Simulation summary

At the ωB97M-V/SMD//B3LYP-D4 with no outer waters level, aqueous [As(C6H4O2)2(OH)2]⁻ (octahedral, singlet, ligand bound by 4 phenolic O; ligand, in any protonation state: catecholate) shows an intrinsic atomic orbital charge on As of 2.06 e, a mean intrinsic atomic orbital charge per catecholate ligand of -1.07 e, a mean intrinsic atomic orbital charge per hydroxide ligand of -0.46 e and an intrinsic atomic orbital charge on the most positive H of 0.406 e.